DFT results

| Compound | Symmetry | Functional | Remark | Softest optical mode frequency at q = 0 (negative if unstable) [cm⁻¹] |
|---|---|---|---|---|
| BaYZn<sub>2</sub>Ge<sub>2</sub> | P-3m1 | PBEsol | - | 54.79 |
| Rh2Pt5 | C2/m | PET-OMat-S (machine-learned potential) | - | 86.40 |
| BaSiSe<sub>3</sub> | C2/m | PET-OMAD-S (machine-learned potential) | - | 27.42 |
| Fe<sub>2</sub>Co<sub>3</sub>Pt<sub>5</sub> | P4/mmm | PBEsol | - | 47.27 |
| BaCaZn | I4mm | LDA | - | 89.47 |
| MoCo<sub>2</sub>Al | P4/mmm | PBEsol | - | 176.3 |
| SrCaAg<sub>3</sub> | Cmcm | PET-MAD-S 1.6 (machine-learned potential) | - | 38.82 |
| In2GaP2Sb | Cm | SevenNet-l3i5 (machine-learned potential) | - | 59.79 |
| Zr2Sn | P63/mmc | PET-OMat-S (machine-learned potential) | - | 37.26 |
| Zr<sub>4</sub>CSb<sub>2</sub>As | P-3m1 | PBEsol | - | 87.18 |
| ordered Sc<sub>0.2</sub>In<sub>0.8</sub>N | Cm | PBEsol | - | 92.20 |
| In2Ga2As3Sb | Cm | SevenNet-l3i5 (machine-learned potential) | - | 38.02 |
| CaMgNi2In4 | Amm2 | PBEsol | - | 70.78 |
| Rb5Cl4I | C2/m | PBEsol | - | 37.66 |
| VPd<sub>7</sub> | I4/mmm | PBEsol | - | 110.1 |
| La<sub>8</sub>PdSn<sub>2</sub> | C2/m | r2SCAN | doubtful: it relaxed to a cell whose proportions differ from the given one's by over 8% | 25.16 |